Simulation summary

1. hafnium vanadium nitride HfV₂N [P4/nmm, no. 129]: vdW-DF-cx density of states within about 0.2 eV of the Fermi level 0.821 states/eV per atom
2. hafnium iron nitride Hf₂FeN [R3m, no. 160]: TM density of states within about 0.2 eV of the Fermi level 0.533 states/eV per atom, mean Fermi velocity 2.520 10⁵ m/s, spin polarisation near the Fermi level 1.61 %, largest spin moment on one atom 1.773 μB
3. Heusler FeCo₂Ge [Fm3̄m, no. 225], biaxial ε∥ = -1%, (110) plane: r2SCAN (remark: doubtful: the average over energy may be far from the value at the Fermi level itself, and can even change the other way) density of states within about 0.2 eV of the Fermi level 0.160 states/eV per atom, mean Fermi velocity 9.485 10⁵ m/s, spin polarisation near the Fermi level 86.02 %
4. Au-In-Sn compound AuInSn [R3m, no. 160]: r2SCAN density of states within about 0.2 eV of the Fermi level 0.427 states/eV per atom